[HSE06 on r²SCAN geometries] a-InGaZnO4 cooled at a rate of 3 × 10¹² K/s, Zn atom (bonded to 4 O at 1.88 to 2.09 Å), defect-free, quenched sample 7 (remark: such values missed their lab check; a learned potential made the glass): ⁶⁷Zn NMR quadrupolar coupling parameter C_Q = 23.7 MHz